We ran HSE06 on Ba2Sr3Ge3Si4 in P-62m and found that its calculated energy band gap is 0.00 eV.
When Ga2Cr4O9 in P-3c1 is calculated with r²SCAN+U, the per-atom electron population of the occupied O(2p) states is 5.0 and the occupied O 2p band centre relative to the VBM is -3.71 eV.